Computed values

1. Si(100)-(2×1) slab fully H-capped at the dimers, one H per dimer atom, etch step (*Ge)2(*GeH)SiH + H2O2(g) → (*Ge)(*GeH)SiH(OH) + *Ge(OH) (H2O2 breaking the Si-Ge back bond; Ge in place of three of the site's Si neighbours), cell area 1.18 nm²: rev-vdW-DF2//r2SCAN+rVV10 (remark: not checked against measurements) adsorption energy before reaction (negative if bound) -0.26 eV, reaction energy (from the separated reactants to the product) -3.47 eV